Simulation summary

amorphous In-Ga-O with In:Ga = 2:1, O atom (bonded to 3 In; 3.87 Å from the defect) at an O vacancy (charge +2; the missing O was bonded to 2 In and 1 Ga; nearest metals Ga at 2.6 Å, In at 2.6 Å, In at 2.8 Å, In at 3.2 Å and In at 3.4 Å) by r²SCAN (remark: such values missed their lab check; a learned potential made the glass; includes a lasting rearrangement of the glass) -> nuclear quadrupole coupling constant C_Q of ¹⁷O 6.13 MHz, EFG asymmetry parameter η 0.28
amorphous In-Ga-O with In:Ga = 1:1, O atom (bonded to 2 In and 1 Ga; 2.97 Å from the defect) at an O vacancy with one H 2.4 Å away (charge -1; as H on metal; the missing O was bonded to 1 In and 2 Ga; the metals nearest to the vacant site are Ga at 1.3 Å, In at 1.9 Å, Ga at 2.2 Å, Ga at 3.6 Å and In at 3.6 Å) by r²SCAN (remark: such values missed their lab check; a learned potential made the glass; metals trap two of the electrons, and in HSE06 such forms are almost never as stable as charge +1) -> nuclear quadrupole coupling constant C_Q of ¹⁷O 5.66 MHz, EFG asymmetry parameter η 0.06
amorphous Ga-Zn-O with Ga:Zn = 1:5, O atom (bonded to 1 Ga and 3 Zn; 2.83 Å from the defect) at an O vacancy (charge +2; the missing O was bonded to 2 Ga and 1 Zn; nearest metals Zn at 2.3 Å, Ga at 2.9 Å, Ga at 2.9 Å, Zn at 3.0 Å and Zn at 3.2 Å) by HSE06 on r2SCAN geometries (remark: such values missed their lab check; a learned potential made the glass; includes a lasting rearrangement of the glass) -> nuclear quadrupole coupling constant C_Q of ¹⁷O 3.99 MHz
amorphous In-Ga-Zn-O (In:Ga:Zn = 1:3:2), O atom (bonded to 3 Ga; 3.60 Å from the defect) at an O vacancy holding one H (charge -1; as H on metal; the missing O was bonded to 2 Ga and 1 Zn; nearest metals Ga at 1.5 Å, Ga at 1.7 Å, Zn at 2.3 Å, Ga at 3.2 Å and Ga at 3.3 Å) by HSE06 on r2SCAN geometries (remark: such values missed their lab check; a learned potential made the glass; metals trap two of the electrons, and in HSE06 such forms are almost never as stable as charge +1) -> nuclear quadrupole coupling constant C_Q of ¹⁷O 6.49 MHz
amorphous In-Ga-Zn-O (In:Ga:Zn = 2:1:3), O atom (bonded to 2 In, 1 Ga and 1 Zn; to 1 In, 1 Ga and 1 Zn without the defect; 2.88 Å from the defect) at interstitial H (charge -1; as a hydroxyl; nearest metals Zn at 2.5 Å, Zn at 2.6 Å, Zn at 2.6 Å, Ga at 2.7 Å and In at 2.7 Å) by HSE06 on r2SCAN geometries (remark: such values missed their lab check; a learned potential made the glass; it may ionize in a larger cell; metals trap two of the electrons, and in HSE06 such forms are almost never as stable as charge +1) -> nuclear quadrupole coupling constant C_Q of ¹⁷O -4.19 MHz
amorphous In-Ga-Zn-O (In:Ga:Zn = 10:1:1), O atom (bonded to 3 In and 1 Zn; 3.78 Å from the defect) at interstitial H (charge -1; as H on metal; nearest metals In at 1.9 Å, In at 2.2 Å, Ga at 2.9 Å, Zn at 2.9 Å and In at 3.1 Å) by LAK on r2SCAN geometries (remark: such values missed their lab check; a learned potential made the glass; usually not the lowest form at this charge) -> nuclear quadrupole coupling constant C_Q of ¹⁷O 2.63 MHz
amorphous In-Ga-Zn-O (In:Ga:Zn = 1:2:1), O atom (bonded to 1 In and 2 Ga; 3.27 Å from the defect) at an O vacancy with one H 3.9 Å away (charge -1; as H on metal; the missing O was bonded to 2 Ga and 1 Zn; the metals nearest to the vacant site are Ga at 1.3 Å, Ga at 2.1 Å, In at 2.1 Å, Ga at 3.3 Å and Ga at 3.4 Å) by HSE06 on r2SCAN geometries (remark: such values missed their lab check; a learned potential made the glass; metals trap two of the electrons, and in HSE06 such forms are almost never as stable as charge +1) -> nuclear quadrupole coupling constant C_Q of ¹⁷O 6.50 MHz
amorphous In-Ga-O with In:Ga = 1:5, O atom (bonded to 1 In and 2 Ga at 1.79 to 2.12 Å), defect-free, quenched sample 4 by r²SCAN (remark: such values missed their lab check; a learned potential made the glass) -> nuclear quadrupole coupling constant C_Q of ¹⁷O 5.28 MHz, EFG asymmetry parameter η 0.41
amorphous In-Ga-Zn-O (In:Ga:Zn = 3:2:1), O atom (bonded to 1 In, 1 Ga and 1 Zn; to 1 In, 1 Ga and 2 Zn without the defect; 2.77 Å from the defect) at an O vacancy holding one H (charge +1; as H on metal; the missing O was bonded to 1 In, 2 Ga and 1 Zn; nearest metals Ga at 1.8 Å, In at 2.0 Å, Ga at 2.6 Å, Zn at 3.1 Å and Ga at 3.2 Å) by r²SCAN (remark: such values missed their lab check; a learned potential made the glass) -> nuclear quadrupole coupling constant C_Q of ¹⁷O 4.96 MHz, EFG asymmetry parameter η 0.06
amorphous In-Zn oxide (In:Zn = 2:1), O atom (bonded to 3 In and 1 Zn at 2.04 to 2.36 Å), defect-free, quenched sample 8 by r²SCAN (remark: such values missed their lab check; a learned potential made the glass) -> nuclear quadrupole coupling constant C_Q of ¹⁷O 3.10 MHz, EFG asymmetry parameter η 0.38
amorphous Ga-Zn-O with Ga:Zn = 2:1, O atom (bonded to 1 Ga and 2 Zn; 3.68 Å from the defect) at interstitial H (charge +1; as a hydroxyl; nearest metals Ga at 2.3 Å, Zn at 2.6 Å, Zn at 2.6 Å, Ga at 3.0 Å and Zn at 3.3 Å) by LAK on r2SCAN geometries (remark: such values missed their lab check; a learned potential made the glass) -> nuclear quadrupole coupling constant C_Q of ¹⁷O 4.21 MHz
amorphous In-Ga-Zn-O (In:Ga:Zn = 2:1:1), O atom (bonded to 3 In and 1 Zn; 2.71 Å from the defect) at an O vacancy with one H 2.3 Å away (charge -1; as H on metal; the missing O was bonded to 1 In, 1 Ga and 1 Zn; the metals nearest to the vacant site are Ga at 1.6 Å, In at 1.8 Å, Zn at 2.6 Å, Zn at 2.9 Å and Ga at 3.4 Å) by HSE06 on r2SCAN geometries (remark: such values missed their lab check; a learned potential made the glass; metals trap two of the electrons, and in HSE06 such forms are almost never as stable as charge +1) -> nuclear quadrupole coupling constant C_Q of ¹⁷O 1.18 MHz